Simulation summary

Compound; System; Theory; Remark; Result
Pt at the Σ9 (114)[1-10] symmetric tilt grain boundary in bcc Mo; one solute atom per 0.84 nm²; PBEsol; only its sign in r2SCAN was checked against measurements; effect of solute on work of separation, per solute atom, Rice-Wang (positive = cohesion-enhancing, negative = embrittling), ground-state solute site on either fracture surface -0.33 eV
non-crystalline In–Ga–Zn oxide with [In]:[Ga]:[Zn] = 3:1:1; "In atom (bonded to 6 O; to 5 O without the defect; 2.98 Å from the defect) at interstitial H (charge -1; as a hydroxyl; nearest metals Zn at 2.5 Å, Ga at 2.5 Å, Zn at 2.5 Å, In at 2.6 Å and In at 2.8 Å)"; HSE06 on r²SCAN geometries; "such values missed their lab check, which had only other elements; a learned potential made the glass; it may ionize in a larger cell; metals trap two of the electrons, and in HSE06 such forms are almost never as stable as charge +1; includes a lasting rearrangement of the glass"; indium-115 quadrupolar coupling C_Q -266 MHz
gaseous TaCl4(NHMe)⁻; doublet, anion of: tetrachloro(methylamido)tantalum; ωB97X-D3(BJ); -; "Hirshfeld charge on Ta 0.44 e; minimum Hirshfeld charge on a single Cl atom -0.35 e; most positive chlorine Hirshfeld atomic charge -0.28 e; Hirshfeld charge on the methylamido ligand -0.21 e; Hirshfeld spin population on the Ta atom 0.79; lowest spin population on an individual chlorine atom from Hirshfeld analysis 0.01"
elementary step SiBr2N(CH3)2* + * → N(CH3)2* + SiBr2* on Si-terminated Mo3Si(110); -; r²SCAN+rVV10//rev-vdW-DF2; not checked against measurements; reaction energy relative to isolated adsorbed species, without coadsorbate interactions 0.35 eV
2L WSe2 (parallel, AbA/AbA); atomic planes listed from the bottom, A/B/C for anions and a/b/c for cations; r²SCAN+rVV10; not checked against measurements; "energy relative to AbA BcB stacking 69.00 meV per unit cell; interlayer distance between facing atomic planes 3.878 Å"
sinoite (disilicon dinitride oxide); boron at the silicon position (B(Si)), charge 0, spin 1/2, about C1 symmetry, nucleus: N with 1 B at 1.70 Å and 2 Si at 1.79 to 1.81 Å, with the most spin; HSE06; -; Np↑ − Np↓ in the atom's PAW sphere 0.516 electrons
3C-SiC (space group F-43m) doped with 1.8×10²¹ cm⁻³ Ga occupying 3.7% of the Si sites; regular array of uncharged dopant atoms, r2SCAN-optimized cell of the undoped host, site point group -43m; r²SCAN; "not checked against measurements; the moment in the relaxation may come from a coarse k-mesh"; total magnetization per dopant atom 0.25 μ_B
aqueous oxidation of the Si-Si bond of Si(AsH2)(SiH3)(OH)-SiH3 (a cluster model of silicon with arsenic) by H2O2; stepwise oxidation mechanism, 3 additional explicit waters, etchant concentration 1 mol/L; r²SCAN-D4/SMD//B3LYP-D4; "this method missed its lab check; the change with temperature is unreliable"; log₁₀(k_TST/s⁻¹) per bond (80 °C, [etchant] = 1 M) 1.5
amorphous HfO2 with 6.7 OH per nm²; "reaction [C6H6N]* + Hf(MeCp)2Me(OMe) → Me* + [C6H6N]Hf(MeCp)2(OMe) (Hf(MeCp)2Me(OMe) = methoxo(methyl)bis(methylcyclopentadienyl)hafnium) at a full inhibitor layer of aniline (bound by aniline + OH* → C6H6N* + H2O; 4.2 per nm²), 1.19 nm² cell"; HSE06-D3(BJ)//r²SCAN+rVV10; "not checked against measurements; a higher saddle may lie on the way; from a constrained structure, not a true saddle; one patch of a glass that a learned potential made"; "saddle-point energy relative to the isolated reactants 1.76 eV; barrier height measured from the adsorbed state 2.61 eV"
the aqueous oxidation of the Ge-H bond of Ge(GeH3)F2-H (a cluster model of germanium) by peracetic acid; 3 further explicit waters, etchant at 1 mol/L, one-step oxidation; B3LYP-D4/C-PCM; "this method missed its lab check; B3LYP-D4 and ωB97M-V disagree, so the saddle may be misplaced; ωB97M-V's barriers for Ge and SiGe are far above those from measured etch rates"; increase in Gibbs energy at 25 °C across the pair of points setting the barrier in ωB97M-V 91.3 kJ/mol
low-density a-InGaZnO4 (ρ = 4.75 g/cm³); Ga atom (bonded to 4 O at 1.79 to 1.94 Å), sample 5, generated by quenching, no defect introduced; r²SCAN; "such values missed their lab check; a learned potential made the glass; the sign means little, as η is near 1"; "C_Q (e²qQ/h) of ⁷¹Ga 22.6 MHz; ηQ 0.92"
amorphous In-Zn oxide (In:Zn = 1:5); "Zn atom (bonded to 4 O; 3.53 Å from the defect) at interstitial H (charge +1; as a hydroxyl; nearest metals Zn at 2.4 Å, In at 2.8 Å, Zn at 2.8 Å, Zn at 2.8 Å and In at 2.9 Å)"; LAK on r²SCAN geometries; "such values missed their lab check; a learned potential made the glass; includes a lasting rearrangement of the glass"; ⁶⁷Zn NQCC (C_Q) 30.2 MHz